DFT results

1. O-site vacancy in an amorphous InGaZnO$_{4}$ model cooled at 270 K/ps: DD-PBE0 (remark: a learned potential made the glass; not checked against measurements; in r2SCAN it would probably ionise first at most sites; a larger cell would probably lower r2SCAN's barrier at most sites) σ of the lowest one-hop vacancy barrier over sites, charge 0 0.66 eV